{"compound": "TiSiO4", "space_group": "F-43m", "system": "at 3 GPa", "method": "DFT-PBE", "remark": "doubtful", "hole eff. mass (directional harmonic avg.) [m_0]": 1.648}